Calculated properties

According to rev-vdW-DF2//r2SCAN+rVV10, NF3/H/Si0.5Ge0.5(100)-(2×1) with 1 ML H, i.e. one H per surface dimer atom (adsorbed as the whole molecule, 0.82 per square nanometre) (remark: not checked against measurements; one random arrangement of the alloy; at best metastable, as a reacted form is lower in r2SCAN+rVV10) has an adsorption energy (negative if bound) of -0.14 eV.
According to PBEsol ΔSCF on r2SCAN geometries, the Be_Si defect in α-quartz O2Si (P3221, trigonal) (charge -2, atom: Si with 4 O at 1.56 to 1.65 Å, 3.0 Å from the defect) (remark: such values missed their lab check; the frozen core may make Si's shifts 10 to 20% too large) has a Si 2p core-level shift (CLS) referenced to the ideal bulk crystal of -2.56 eV.